Computed values

* W2Mo2S7Te in Pm: DD-RSH-CAM theoretical widest gap near the Fermi level 1.134 eV, theoretical gap between filled and empty levels 1.134 eV
* MgCd3Hg4Te8 in Pmm2, F_i^× defect, supercell of 32 atoms: HSE06 theoretical widest gap near the Fermi level 0.691 eV, theoretical gap between filled and empty levels 0.000 eV
* Cs2AuBi in Cmcm: r²SCAN theoretical widest gap near the Fermi level 1.184 eV, theoretical gap between filled and empty levels 1.184 eV
* wurtzite ZnO: HSE06 theoretical widest gap near the Fermi level 2.509 eV, theoretical gap between filled and empty levels 2.509 eV [measured: band gap = 3.2 eV (wurtzite)]
* CuInSiSe4 in I-4, V_Si^× defect, supercell of 35 atoms: HSE06 theoretical widest gap near the Fermi level 1.858 eV, theoretical gap between filled and empty levels 1.858 eV
* Cd3Zn5S5Se3 in Cm, Cu_i^× defect, supercell of 32 atoms: GGA-PBEsol theoretical widest gap near the Fermi level 0.931 eV, theoretical gap between filled and empty levels 0.000 eV
* Zr3GeO8 in I-42m, Fe_Ge defect, 1 out of 4: r²SCAN+rVV10 (remark: doubtful) theoretical widest gap near the Fermi level 1.110 eV
* Cu2CoSnSe4 in I-42m: HSE06 theoretical widest gap near the Fermi level 1.051 eV, theoretical gap between filled and empty levels 1.051 eV, largest spin moment on one atom 2.529 μB
* ScAlN2 in Pm, V_Al^× defect (site 3 of 4), supercell of 32 atoms: HSE06 (remark: doubtful: the cell, or its vacuum, may be too small for this result) theoretical widest gap near the Fermi level 1.708 eV, theoretical gap between filled and empty levels 1.708 eV, net spin moment of the cell 1 μB, largest spin moment on one atom 0.300 μB
* Li4SrBi2 in R-3m, V_Li^× defect (6-fold site), supercell of 49 atoms: LDA theoretical widest gap near the Fermi level 0.476 eV, theoretical gap between filled and empty levels 0.000 eV
* MoOBr4 in I4, V_O^× defect, supercell of 30 atoms: HSE06 theoretical widest gap near the Fermi level 0.573 eV, theoretical gap between filled and empty levels 0.293 eV, net spin moment of the cell 2 μB, largest spin moment on one atom 0.828 μB
* SnS2 in I-42d: evGW@r²SCAN theoretical widest gap near the Fermi level 3.672 eV, theoretical gap between filled and empty levels 3.672 eV [measured: SnS2 (P-3m1): band gap = 2.22 eV (single crystal, n-type, grown by chlorine vapor transport)]